Simulation summary

V5S8 (C2/m, monoclinic) by DFT-r2SCAN => calculated energy of the lowest unoccupied state relative to the highest occupied state 0.000 eV
Au, Zr on a lattice site, 1 out of 27 by vdW-DF2 => N(E) within ~0.4 eV of E_F 0.393 states/eV per atom
HfSnGe2O8 (Imm2, orthorhombic) by DFT-r2SCAN => hole effective mass m_h* harmonically averaged over directions 1.590 m_e
MgAl2O4 spinel (Fd-3m), Pt substituting for Mg, 1 in 8 by DFT-r2SCAN (remark: doubtful: the run may have ended in a false, metastable or unconverged electronic or spin state) => calculated width of the largest electronic gap close to E_F 2.277 eV, calculated energy of the lowest unoccupied state relative to the highest occupied state 0.000 eV
Ba2Zn4In3Sn (C222, orthorhombic), Co on the Zn site (site 2 of 3), 1 out of 12 by DFT-r2SCAN => lattice parameter a 6.616 Å, length of lattice vector b 6.663 Å, c-axis lattice parameter 11.54 Å, mean dopant–neighbour distance over the 4 closest atoms 2.675 Å, change in cell volume per atom -0.388 %
RbC (Pnma, orthorhombic), neutral vacancy on the C sublattice (5-fold site), 32-atom supercell by DFT-r2SCAN (remark: doubtful: two programs disagree under PBEsol) => maximum atom-resolved spin moment 1.594 Bohr magnetons
MoCoNi2Si5(010) surface (Imm2, orthorhombic), 5.7 Å thick layer by optPBE-vdW => WF 4.82 eV
LiUN2(001) surface (I41/amd, tetragonal), 11.0 Å thick layer by PBEsol+SOC => total magnetic moment per atom 0.20 μB per atom